First-principles data

Crystal; Case; Theory; Remark; Result
am-SiO₂ with a surface concentration of 4.1 Si-CH₃ moieties per nm²; "O atom (in C11H20O2; bonded to H and C; donating an H bond to O) of reacted 2,2,6,6-tetramethyl-3,5-heptanedione (enol) (turned into C12H23O2 (with CH3 from the slab, on Si)), adsorbed at a surface density of 0.34 × 10¹⁴ per cm²"; r2SCAN+rVV10; "one small patch, and a learned potential made the glass; other products may be lower"; "bond length O-H 0.97 Å; bond length O-C 1.36 Å; hydrogen-bond length from H to its acceptor (donated to O) 1.75 Å; height above the adsorbate-free surface's top heavy atom -1.0 Å"
hydroxyl-covered (0001) face of alpha-Al₂O₃ bearing 15.3 bridged OH groups per square nanometre; "surface O atom (bonded to H and 2 Al, and to Al of the adsorbate; donating 2 H bonds to O; 0.1 Å above the adsorbate-free surface's top heavy atom) beside the adsorbed product of the step O-H* + AlMe2(OiPr) → O-AlMe(OiPr)* + CH4, adsorbed at a surface density of 0.73 × 10¹⁴ per cm²"; r2SCAN+rVV10; the product may have lower forms; "bond length O-H 0.99 Å; shortest bond length O-Al 1.86 Å; longest bond length O-Al 2.17 Å; bond length O-Al (to the adsorbate) 1.90 Å; shortest hydrogen-bond length from H to its acceptor (donated to O) 1.90 Å"
HfO₂(001) (monoclinic, hydroxylated, bridging OH at 7.6 nm⁻²); "surface O atom (bonded to H and 2 Hf, and to Mo of the adsorbate; 0.2 Å above the adsorbate-free surface's top heavy atom) beside the adsorbed product of the step O-H* + MoO2Cl2 → O-MoO2Cl* + HCl, adsorbed at a surface density of 0.95 × 10¹⁴ per cm²"; r2SCAN+rVV10; the product may have lower forms; "bond length O-H 0.96 Å; shortest bond length O-Hf 2.18 Å; longest bond length O-Hf 2.39 Å; bond length O-Mo (to the adsorbate) 2.23 Å"
clean surface of InGaZnO₄ in the amorphous phase; "surface O atom (bonded to H, Ga and In; level with the adsorbate-free surface's top heavy atom) beside reacted HCOOH (split into CHO2 (on In and Zn) and H (on O)), adsorbed at a surface density of 0.86 × 10¹⁴ per cm²"; r2SCAN+rVV10; "one small patch, and a learned potential made the glass; other products may be lower"; "bond length O-H 0.96 Å; bond length O-Ga 1.87 Å; bond length O-In 2.14 Å"